First-principles data

B3 beryllium telluride, uniaxially strained by -2.25% along [110], zero transverse strain
functional: HSE06
lowest optical phonon at the zone centre (negative if imaginary): 482.4 cm⁻¹

Li2InCl3 (Immm)
functional: optB86b-vdW
remark: without LO-TO splitting
highest zone-center phonon frequency: 353 cm⁻¹

monoclinic GdSiO (C2/m, no. 12), -2% uniaxial strain parallel to [11$\bar{2}$0]
functional: PBEsol
lattice constant a: 6.487 Å
lattice constant b: 3.802 Å
lattice constant c: 8.643 Å
density: 6.483 g/cm³
mean distance to the nearest neighbour: 2.291 Å
shortest distance from Si to its first shell of neighbours: 2.380 Å

cubic intermetallic PdAu$_{2}$In (F$\bar{4}$3m, no. 216)
functional: r2SCAN
density: 14.57 g/cm³
mean distance to the nearest neighbour: 2.834 Å
lattice constant a: 6.545 Å
shortest distance from Au to another atom: 2.834 Å

tetragonal ordered MgSn$_{0.5}$Si$_{0.5}$N$_{2}$ (I$\bar{4}$2m, no. 121), -4.5% uniaxial strain parallel to [100]
functional: HSE06
calculated band gap: 2.75 eV

tetragonal Na$_{2}$Cd$_{2}$F$_{4}$BrCl (I4mm, no. 107)
functional: r2SCAN
volume: 19.9 Å³ per atom

rhombohedral zinc hexafluorozirconate (ZnZrF$_{6}$) (R$\bar{3}$, no. 148), uniaxially strained by +1.6% along [0001], zero transverse strain
functional: HSE06+BSE
binding energy of the lowest direct exciton: 2.713 eV
energy of the lowest bright exciton: 6.563 eV
refractive index at 589 nm with excitons: 1.529

orthorhombic intermetallic TiRu$_{2}$PtAl$_{2}$ (Cmmm, no. 65)
functional: r2SCAN
volume: 13.9 Å³ per atom

tetragonal Ca$_{4}$AsPO (I4mm, no. 107)
functional: HSE06
mean electron effective mass: 0.30 electron masses

tetragonal CaMg$_{2}$NSb (P4/mmm, no. 123)
functional: r2SCAN
calculated smallest direct gap: 0.465 eV

tetragonal ordered Zn$_{0.5}$Hg$_{0.5}$S (P$\bar{4}$m2, no. 115)
functional: r2SCAN
density: 6.060 g/cm³
mean distance to the nearest neighbour: 2.402 Å
mean distance from Zn to its 4 nearest neighbours: 2.351 Å
mean distance from Hg to its 4 nearest neighbours: 2.556 Å

tetragonal PtZnSi$_{4}$N$_{4}$ (P4$_{2}$/mcm, no. 132)
functional: r2SCAN
remark: without LO-TO splitting
highest zone-center phonon frequency: 1339 cm⁻¹